Calculated properties

* Pd8Sn3 (space group C2/m, monoclinic): HSE06 (remark: doubtful: the average over energy may be far from the value at the Fermi level itself, and can even change the other way) electronic DOS in a window of about ±0.4 eV centered on the Fermi energy 0.296 states/eV per atom
* Pd12InSn2 (space group I4/m): r2SCAN electronic DOS in a window of about ±0.4 eV centered on the Fermi energy 0.560 states/eV per atom
* Ca3CrN3 (space group Cmcm), on the lattice of Ca3TiN3: r2SCAN electronic DOS in a window of about ±0.4 eV centered on the Fermi energy 0.190 states/eV per atom, spin polarisation near the Fermi level 60.80 %, maximum local spin moment 0.941 μ_B
* B2NAs (space group P3m1, trigonal): optB88-vdW electronic DOS in a window of about ±0.4 eV centered on the Fermi energy 0.204 states/eV per atom